First-principles data

ZnRu3Hf4 (Pmmm, #47) / r2SCAN meta-GGA / CIE L*: 78 / color coordinate a*: 3 / CIELAB b*: 5 / C*: 6
AlPtFe2 (F-43m, #216) / r2SCAN meta-GGA / CIE L*: 78 / color coordinate a*: 4 / CIELAB b*: 5 / C*: 6
AuAg (Pmma, #51) / r2SCAN meta-GGA / CIE L*: 92 / color coordinate a*: -3 / CIELAB b*: 28 / C*: 29
YSb3 (Pmm2, #25) / r2SCAN+rVV10 / CIE L*: 80 / color coordinate a*: -1 / CIELAB b*: -2 / C*: 3
PtPd3Sb2 (Cmc21, #36) / r2SCAN meta-GGA / CIE L*: 80 / color coordinate a*: 2 / CIELAB b*: 3 / C*: 4
AlWTi2 (P4/mmm, #123) / r2SCAN meta-GGA / CIE L*: 79 / color coordinate a*: -3 / CIELAB b*: 1 / C*: 3
C15 Co2Hf (Fd-3m, #227) / r2SCAN meta-GGA / CIE L*: 82 / color coordinate a*: 1 / CIELAB b*: 2 / C*: 3
Al7PdCa2 (P-4m2, #115) / r2SCAN meta-GGA / CIE L*: 82 / color coordinate a*: 0.00 / CIELAB b*: -2 / C*: 2
AlPd2Mg3La2 (Cm, #8) / r2SCAN meta-GGA / CIE L*: 83 / color coordinate a*: -2 / CIELAB b*: 3 / C*: 4
AuPd2Mg (Fm-3m, #225) / r2SCAN meta-GGA / CIE L*: 80 / color coordinate a*: 2 / CIELAB b*: 3 / C*: 4
Zr2La (Cmcm, #63) / r2SCAN meta-GGA / CIE L*: 84 / color coordinate a*: 0.00 / CIELAB b*: 1 / C*: 1
BiPt2Ca8 (C2/m, #12) / r2SCAN meta-GGA / CIE L*: 75 / color coordinate a*: 4 / CIELAB b*: 8 / C*: 9
Sr2Ni4Ga3 (Cmce) / r2SCAN meta-GGA / CIE L*: 80 / color coordinate a*: 0.00 / CIELAB b*: 7 / C*: 7
HfTiAg2Ge4 (P4mm) / r2SCAN meta-GGA / CIE L*: 81 / color coordinate a*: 0.00 / CIELAB b*: 4 / C*: 4
Ir2W (Cmcm, #63) / r2SCAN meta-GGA / CIE L*: 82 / color coordinate a*: 2 / CIELAB b*: -2 / C*: 3
Au3Cu2Ba (P6/mmm, #191) / r2SCAN meta-GGA / CIE L*: 78 / color coordinate a*: 4 / CIELAB b*: 10 / C*: 10